Calculated properties

1. pyridine adsorbed on amorphous Al2O3 with 7.2 OH per nm², coverage 0.90 per nm², intact: rev-vdW-DF2//r2SCAN+rVV10 (remark: not checked against measurements; one small patch, and a learned potential made the glass; the surface is metastable, as it has a lower form) binding energy to the surface (negative if bound) -1.35 eV
2. CH2C* → CHC* + H* on Cu(111): RPBE//rev-vdW-DF2 Ea from the adsorbed reactant 1.33 eV
3. an isolated pair of neutral Al and Br atoms, lowest electronic state found, head-on collision, by centre-of-mass energy: scalar-relativistic r2SCAN (remark: not checked against measurements) minimum internuclear distance at a collision energy of 1000 eV 0.4888 Å, minimum internuclear distance at a collision energy of 3000 eV 0.3205 Å
4. polar orthorhombic (Pca21) ZrO2 with Lu on 12.5% of the cation sites and compensating vacancies on 3.12% of the O sites, stress-free, one quasi-random Zr28Lu4O62 cell, single domain, axis 1 the long one and 3 along the polarization as counted from fluorite: r2SCAN (remark: not checked against measurements; uncertain, as one strain is very soft) piezoelectric charge constant d31 1.0 pm/V, piezoelectric charge constant d32 -3.9 pm/V, piezoelectric charge constant d15 -0.9 pm/V, piezoelectric charge constant d24 18.1 pm/V
5. gaseous Si(CH2Ph)F3, name: (benzyl)trifluorosilane: binary-encounter-Bethe (BEB) theory on Hartree-Fock orbitals with an ωB97M-V threshold (remark: not checked against measurements) total electron-impact ionization cross section at the peak 18.8 Å², electron energy at the ionization cross section maximum 86 eV
6. CHCHCHCCH(ads) on TaSi2(10-12) with Si termination: optB88-vdW//rev-vdW-DF2 (remark: the same calculation in rev-vdW-DF2 missed its lab check) formation energy relative to CH4(g) and H2(g) 5.20 eV
7. self-trapped holes (a peroxide at charge +2) in amorphous Ga-Zn oxide (Ga:Zn = 5:1), on atoms within a few Å of an O site at the top of the valence band, originally bonded to Ga at 1.86 Å, Zn at 1.96 Å, Zn at 1.97 Å, Ga at 2.14 Å: HISS (remark: a learned potential made the glass; not checked against measurements, and a related check on crystals missed; a single hole may be bound too weakly; one site in one model) effective correlation energy U_eff -0.42 eV
8. isolated Rh⁰–Ir⁰ atom pair, lowest electronic state found, spin-unrestricted: scalar-relativistic r2SCAN total spin squared ⟨S²⟩ at an interatomic distance of 0.9 Å 2.09, total spin squared ⟨S²⟩ at an interatomic distance of 1 Å 2.10, total spin squared ⟨S²⟩ at an interatomic distance of 1.1 Å 2.01, total spin squared ⟨S²⟩ at an interatomic distance of 1.2 Å 2.00, total spin squared ⟨S²⟩ at an interatomic distance of 1.3 Å 0.00, total spin squared ⟨S²⟩ at an interatomic distance of 1.4 Å 0.00